Simulation summary

rev-vdW-DF2 run on elementary step Mo(CH2CHCHCH2)* + * → Mo(CH2CHCCH2)* + H* on Mo(110) finished: C-H distance in the transition state (breaking bond) = 1.66 Å, magnitude of the transition state's imaginary frequency (rigid slab) = 969 cm-1, net Bader charge on the adsorbate in the transition state = -1.30 e, zero-point correction to the forward barrier = -0.15 eV
rev-vdW-DF2 run on CH2CHCH2 + O → CH2CHCH + OH reaction with all species adsorbed on Ru(0001) finished: C-H distance in the transition state (breaking bond) = 1.48 Å, H-O distance in the transition state (forming bond) = 1.28 Å, magnitude of the transition state's imaginary frequency (rigid slab) = 1574 cm-1, net Bader charge on the adsorbate in the transition state = -1.15 e, zero-point correction to the forward barrier = -0.14 eV
rev-vdW-DF2 run on reaction Ir(CH2CHCHCH2)(Cp)* + O* → Ir(CH2CHCCH2)(Cp)* + OH* on Ir(211) (remark: the barrier may be far too high, as the path may not begin at the reactant's lowest pose) finished: C-H distance in the transition state (breaking bond) = 1.43 Å, H-O distance in the transition state (forming bond) = 1.20 Å, magnitude of the transition state's imaginary frequency (rigid slab) = 1487 cm-1, net Bader charge on the adsorbate in the transition state = -0.40 e, zero-point correction to the forward barrier = -0.11 eV
rev-vdW-DF2 run on CNC(CH3)NC + O → CNC(CH2)NC + OH reaction with all species adsorbed on Rh(111) finished: C-H distance in the transition state (breaking bond) = 1.50 Å, H-O distance in the transition state (forming bond) = 1.17 Å, magnitude of the transition state's imaginary frequency (rigid slab) = 1169 cm-1, net Bader charge on the adsorbate in the transition state = -1.17 e, zero-point correction to the forward barrier = -0.16 eV
rev-vdW-DF2 run on the reaction C2H4* → CH2CH* + H* on Si/Ti-terminated C54-TiSi2(131) (axes a < b < c) (remark: the barrier may be too low, as DFT didn't follow the whole path) finished: C-H distance in the transition state (breaking bond) = 1.52 Å, magnitude of the transition state's imaginary frequency (rigid slab) = 623 cm-1, net Bader charge on the adsorbate in the transition state = -1.23 e, zero-point correction to the forward barrier = -0.15 eV
rev-vdW-DF2 run on the reaction CH3C(CH2)NC* → CH2C(CH2)NC* + H* on Ni/Si-terminated NiSi(111) (remark: the barrier may be far too high, as the path may not begin at the reactant's lowest pose) finished: C-H distance in the transition state (breaking bond) = 1.55 Å, magnitude of the transition state's imaginary frequency (rigid slab) = 816 cm-1, net Bader charge on the adsorbate in the transition state = -2.24 e, zero-point correction to the forward barrier = -0.16 eV
rev-vdW-DF2 run on the reaction CH3C* → CH2C* + H* on Al/Ir-terminated IrAl(110) finished: C-H distance in the transition state (breaking bond) = 1.53 Å, magnitude of the transition state's imaginary frequency (rigid slab) = 658 cm-1, net Bader charge on the adsorbate in the transition state = -0.84 e, zero-point correction to the forward barrier = -0.11 eV
rev-vdW-DF2 run on *CH3NCCH2 → *CH2CNCH2 + *H on RuAl(100) (Al-terminated) (remark: the barrier may be too low, as DFT didn't follow the whole path) finished: C-H distance in the transition state (breaking bond) = 1.82 Å, magnitude of the transition state's imaginary frequency (rigid slab) = 308 cm-1, net Bader charge on the adsorbate in the transition state = -1.71 e, zero-point correction to the forward barrier = -0.14 eV
rev-vdW-DF2 run on surface step cyclo[CH2CH2CH2CH2CH]* → cyclo[CH2CH2CH2CHCH]* + H* on the Al-terminated θ-CuAl2(001) surface finished: C-H distance in the transition state (breaking bond) = 1.92 Å, magnitude of the transition state's imaginary frequency (rigid slab) = 293 cm-1, net Bader charge on the adsorbate in the transition state = -0.86 e, zero-point correction to the forward barrier = -0.16 eV